DFT results

| Formula | Symmetry | System | Functional | Result |
|---|---|---|---|---|
| CdHgSe2 | R3m | -1% biaxial strain in the (0001) plane | PBE+D3(BJ) | strain energy per atom 1.543 meV/atom; mean in-plane stress σ∥ (positive = tensile) -0.790 GPa |
| trigonal In8Te3Se3S2 | P3m1 | -2.4% uniaxial strain along [1-100] | PET-OMat-S+D3(BJ) (machine-learned potential) | strain energy per atom 2.682 meV/atom; applied uniaxial stress (σ > 0 for tension) -1.168 GPa |
| marcasite-type OsP2 | - | +2% uniaxial strain along [100] | DFT-LDA | strain energy per atom 6.365 meV/atom; applied uniaxial stress (σ > 0 for tension) 7.099 GPa |
| tetragonal In3GaTe4 | I422 | +1% biaxial strain in the (001) plane | MACE-MPA-0 (machine-learned potential) | strain energy per atom 0.807 meV/atom; mean in-plane stress σ∥ (positive = tensile) 0.392 GPa |
| tetragonal Hf4CN | I-4m2 | -2.25% biaxial strain in the (001) plane, other dimensions held | PET-OMat-S (machine-learned potential) | strain energy per atom 24.18 meV/atom; mean in-plane stress σ∥ (positive = tensile) -11.33 GPa |
| Ge11Si | Cm | -1% biaxial strain in the (010) plane | Tersoff (force field) | strain energy per atom 2.511 meV/atom; mean in-plane stress σ∥ (positive = tensile) -1.845 GPa |
| orthorhombic NbTi3O8 | Pmm2 | +2.25% shear strain between [010] and [100] | DFT (PBEsol) | strain energy per atom 0.583 meV/atom; tangential stress 0.475 GPa |
| monoclinic Ag2PdSn | Pm | -3% uniaxial strain along [001], other dimensions held | MACE-MPA-0 (machine-learned potential) | strain energy per atom 6.783 meV/atom; applied uniaxial stress (σ > 0 for tension) -4.262 GPa |
| trigonal Ga2NAs | P3m1 | -1.2% biaxial strain in the (0001) plane | r2SCAN meta-GGA | strain energy per atom 3.251 meV/atom; mean in-plane stress σ∥ (positive = tensile) -2.594 GPa |
| ScTeCl | - | two-dimensional (2D) nanosheet, +2.4% uniaxial strain in its plane, at right angles to a shortest lattice vector | r2SCAN meta-GGA | strain energy per atom 0.507 meV/atom; uniaxial stress (tension positive) 0.149 N/m |
| Zn2SeS | P3m1 | +1% uniaxial strain along [11-20] | PET-OMat-S (machine-learned potential) | strain energy per atom 0.558 meV/atom; applied uniaxial stress (σ > 0 for tension) 0.802 GPa |
| Zr2InC MAX phase | - | +1% biaxial strain in the (0001) plane | DFT (PBEsol) | strain energy per atom 3.177 meV/atom; mean in-plane stress σ∥ (positive = tensile) 2.900 GPa |